{"compound": "Ge2 Sb2 Te5", "space_group": "#156", "method": "rev-vdW-DF2", "net magnetization [μB per atom]": 0.0}
{"compound": "Hf₃Zr₃N (hafnium zirconium nitride)", "space_group": "#157", "method": "r2SCAN", "net magnetization [μB per atom]": 0.0}
{"compound": "KGe", "space_group": "C2/c", "method": "r2SCAN", "net magnetization [μB per atom]": 0.0}
{"compound": "Na-Ca-Tl compound NaCa₂Tl", "space_group": "#225", "method": "r2SCAN", "net magnetization [μB per atom]": 0.0}